We ran r2SCAN with HSE06 band edges on the interface between crystalline NbTaC2 and amorphous Al2O3, interfacial oxygen 2 nm⁻² (remark: a learned potential made the glass; doubtful) and found that its hole barrier height is 3.299 eV.
When AlP0.6875As0.3125/AlP0.25As0.75, coherently strained to (001)-oriented AlP0.6875As0.3125 is calculated with HSE06 + spin-orbit coupling, the conduction band offset of AlP0.25As0.75 with respect to AlP0.6875As0.3125 is 0.046 eV, the valence band offset of AlP0.6875As0.3125 with respect to AlP0.25As0.75 is -0.286 eV, the calculated energy gap of AlP0.6875As0.3125 is 2.094 eV and the calculated energy gap of AlP0.25As0.75 is 1.854 eV.
When Pb(001) on Ti-ended TiB2(0001) (aluminium diboride structure) is calculated with r2SCAN+rVV10, the interface separation energy is 2.75 J m-2, the Wad (capped at 2γ_metal) is 0.93 J m-2, the equilibrium contact angle is 0 ° and the interlayer distance at the interface is 2.40 angstrom.
We ran r2SCAN meta-GGA on crystalline PtW on amorphous ZrO2 with 7 O/nm² between them (remark: a learned potential made the glass) and found that its work function of the separated electrode is 6.184 eV and its ideal work of separation with unrelaxed surfaces is 2.615 J m-2.